## reaction Al(CH2CHCH2)(N(CH3)2)2* → Al(N(CH3)2)2* + CH2CHCH2* on Al/Rh-terminated RhAl(110)
r²SCAN+rVV10//rev-vdW-DF2 results
remark: the same calculation in rev-vdW-DF2 missed its lab check
E_a from the adsorbed reactant: 0.61 eV
E_TS − E(gas-phase reactant): -2.88 eV